First-principles data

Crystal & Case & Functional & Remark & ²⁹Si a_iso [MHz] & Axial component b of the ²⁹Si hyperfine tensor (A∥ = a + 2b) [MHz] \\
\hline
silicon-I & F_i-V_Si pair, charge 0, spin 1/2, about Cs symmetry, nucleus: Si with 4 Si at 2.35 to 2.36 Å, 3.72 Å from the atom with the most spin & PBEsol on HSE06 geometries & the isotropic part lacks core polarization & -29.1 & -3.83 \\